DFT results

| compound | case | method | remark | energy cost of removal at the easiest site found, with any ligands abstracted from the surface [eV] |
|---|---|---|---|---|
| Cl-covered ZrN(100) at a coverage of 14.3 Cl atoms/nm², starting from the clean surface | removal of one surface atom as ZrCl3(g), periodic surface cell, 0.84 nm² in area | rev-vdW-DF2//r2SCAN+rVV10 | not checked against measurements; a rebuilt layer, which a real surface needn't reach; an upper bound; its electronic state is in doubt; the slab may be too thin; this coverage is unstable against its neighbours, or a lower structure was missed | 2.76 |
| Ge(111):H, one H on each top Ge atom, after substituting Cl for 0.8 H per nm² | removal of one surface atom as GeCl(g), periodic surface cell, 1.25 nm² in area | RPBE//r2SCAN+rVV10 | not checked against measurements; an upper bound | 3.47 |
| diamond(111), with one H on each top C atom, after replacing 4.6 H per nm² by Cl | removal of one surface atom as CCl2(g), periodic surface cell, 0.88 nm² in area | HSE06//r2SCAN+rVV10 | not checked against measurements; an upper bound | 10.04 |
| SiO2(0001) (α-quartz, 9.7 F per nm²) after adsorbing 4.2 HF per nm² | removal of one surface atom as SiF4(g), periodic surface cell, 1.44 nm² in area | HSE06//r2SCAN+rVV10 | not checked against measurements; a rebuilt layer, which a real surface needn't reach; an upper bound | 0.37 |